First-principles data

Within r2SCAN+rVV10, the reaction Ge-H* + BuSH → Ge-SBu* + H2 (BuSH = butanethiol) on hydrogen-passivated Si0.5Ge0.5(100)-(2×1) surface with a single H on every dimer atom (1.22 nm² cell) (remark: one random arrangement of the alloy) is found to have a bond distance of the new S-Ge bond in the final state of 2.24 Å.